Computed values

At the PBEsol + Boltzmann transport with a constant relaxation time level, Sn4P3 (space group R-3m) (r2SCAN structure) (remark: the same calculation in r2SCAN missed its lab check on Hall coefficients for a constant mean free path; the mean Hall coefficient's sign depends on the scattering that is assumed) shows an ordinary R_H (B ∥ a, B → 0, 295 K) of -2.13 ×10⁻¹⁰ m³/C, an ordinary part of the weak-field Hall coefficient at 295 K for H//c (R_H < 0 if electron-like) of -3.50 ×10⁻¹⁰ m³/C and an ordinary Hall effect (OHE) coefficient averaged over orientations at 295 K (weak field, negative for electrons) of -2.58 ×10⁻¹⁰ m³/C.
According to HSE06 + Boltzmann transport with a constant relaxation time, body-centered cubic W (r2SCAN structure) (remark: the same calculation in r2SCAN missed its lab check on Hall coefficients for a constant mean free path; the mean Hall coefficient's sign depends on the scattering that is assumed) has a low-field Hall coefficient R_0 at T = 295 K of -0.262 ×10⁻¹⁰ m³/C.